Simulation summary

Calculations on the (100) surface of VPd5 (Cmmm, #65) (5.8 Å thick film) with DFT (PBEsol) yield a WF of 4.85 eV.

With r²SCAN+D3(BJ)-ATM, we obtain for Zn2In2O5 (R3m) a volume per atom of 12.8 Å3/atom.